CuRhMg₂Ba₄ in P-6m2, no. 187, neutral Cu-site vacancy (V_Cu), relative to the pure elements, supercell of 32 atoms
functional: MACE-MPA-0 (machine-learned potential)
formation energy: 0.38 eV

TiTaW14 in Cmmm, neutral He interstitial, 32-atom cell, from the pure elements
functional: r²SCAN
formation energy: 4.93 eV

CrTi2ZrN4 in P4/mmm, neutral Zr vacancy, 32-atom cell, from the pure elements
functional: GGA-PBEsol
formation energy: 4.54 eV

TaMo₂TiSi₄ in Pmm2, no. 25, neutral Si-site vacancy (V_Si) (next to 4 Mo, 6 Si, 1 Ta and 1 Ti), relative to the pure elements, supercell of 32 atoms
functional: BLYP
remark: doubtful: it includes the strain energy of another functional's geometry
formation energy: 0.79 eV